Computed values

Calculations on Zn₂Mg₂Se₃Te (Cm) with r²SCAN (remark: doubtful) yield a mean high-frequency relative permittivity of 7.581 and a long-wavelength refractive index n_∞ averaged over polarisation directions of 2.753. With GGA-PBEsol, we obtain for Sn₂TiHfC₄ (P3m1) ((112̄0) in-plane biaxial strain of -2%) (remark: doubtful) a mean high-frequency relative permittivity of 12.24 and a long-wavelength refractive index n_∞ averaged over polarisation directions of 3.499. Calculations on K₂SiF₂Cl₄ (C2/m) with GGA-PBEsol yield a mean high-frequency relative permittivity of 2.497 and a long-wavelength refractive index n_∞ averaged over polarisation directions of 1.580. With GGA-PBEsol, we obtain for SnHf₂SiO₈ (I4̄m2) a mean high-frequency relative permittivity of 4.343, a long-wavelength refractive index n_∞ averaged over polarisation directions of 2.084 and an extraordinary minus ordinary refractive index of 0.130. Calculations on CuNaC₂ (P4/mmm) (-0.5% [100] uniaxial strain) with r²SCAN+D4 (remark: doubtful) yield a mean high-frequency relative permittivity of 4.630 and a long-wavelength refractive index n_∞ averaged over polarisation directions of 2.152. With r²SCAN+D3(BJ), we obtain for Bi₂ScNaO₆ (R3) (under biaxial strain of +3% in the (0001) plane, other dimensions fixed) (remark: doubtful) a mean high-frequency relative permittivity of 6.198 and a long-wavelength refractive index n_∞ averaged over polarisation directions of 2.490. With r²SCAN, we obtain for Sn₂AgYS₄ (P2/m) (+1% [001] uniaxial strain) (remark: doubtful) a mean high-frequency relative permittivity of 10.98 and a long-wavelength refractive index n_∞ averaged over polarisation directions of 3.314. Calculations on ZnCdMg₂Se₄ (Amm2) with r²SCAN+D3(BJ)-ATM yield a mean high-frequency relative permittivity of 5.222 and a long-wavelength refractive index n_∞ averaged over polarisation directions of 2.285. Calculations on Cu₂ThK₂S₄ (C2/m) with r²SCAN+D3(BJ) (remark: doubtful) yield a mean high-frequency relative permittivity of 5.331 and a long-wavelength refractive index n_∞ averaged over polarisation directions of 2.309. With r²SCAN, we obtain for TiAgNaRb₂Se₄ (C222) a mean high-frequency relative permittivity of 4.150 and a long-wavelength refractive index n_∞ averaged over polarisation directions of 2.037. With GGA-PBEsol, we obtain for Lu₂C₃N₆ (R3̄c) a mean high-frequency relative permittivity of 3.949, a long-wavelength refractive index n_∞ averaged over polarisation directions of 1.987 and an extraordinary minus ordinary refractive index of 0.614. Calculations on GaInZn₄O₇ (P6₃/mmc) (under biaxial strain of +2.4% in the (0001) plane, other dimensions fixed) with GGA-PBEsol (remark: doubtful) yield a mean high-frequency relative permittivity of 4.984 and a long-wavelength refractive index n_∞ averaged over polarisation directions of 2.232.